DFT results

formula; symmetry; method; net magnetization [μ_B/atom]
Zr3BeB5; P-62m; DFT (r2SCAN); 0.0
Hf5Si3N; P63/mcm; DFT-PBEsol; 0.0
InGaTeO6; P321; r2SCAN+rVV10; 0.0
C14 WBe2; P63/mmc; DFT (r2SCAN); 0.0
Zn4Sb2O9; P-3c1; DFT (r2SCAN); 0.0
In3ClF2; P213; DFT (r2SCAN); 0.0
Pd4Al9O16; P-3m1; DFT (r2SCAN); 0.0
Ca2HfGeO6; R3; DFT (r2SCAN); 0.0
Mn3Fe2B2; I41/amd; DFT (r2SCAN); 0.0
TiVO3; R-3; DFT (r2SCAN); 0.0
Cu3Au-type Pt3In; -; DFT (r2SCAN); 0.0
L12 LuAl3; -; DFT (r2SCAN); 0.0
rhombohedral LaAlO3; R-3c; DFT (r2SCAN); 0.0
Ga4Ti5O16; C2/m; DFT (r2SCAN); 0.0
La5Si3Br; P63/mcm; r2SCAN+rVV10; 0.2
Si2H2Se3; P61; DFT (r2SCAN); 0.0
ζ-Ta4C3; R-3m; DFT (r2SCAN); 0.0
CaCdZrTiO6; P42; DFT (r2SCAN); 0.0
Ta2Nb2P3S; P-6m2; DFT (r2SCAN); 0.0
Ta6C2N; Pbcn; DFT (r2SCAN); 0.0
Nb2CS MAX phase; -; DFT (LDA); 0.0
Nb6AuIn; Pm-3; DFT (r2SCAN); 0.0
Hg4InGa7O16; C2/m; r2SCAN+rVV10; 0.0
BaSr2Cu2Sc2O5S2; I4/mmm; DFT (r2SCAN); 0.0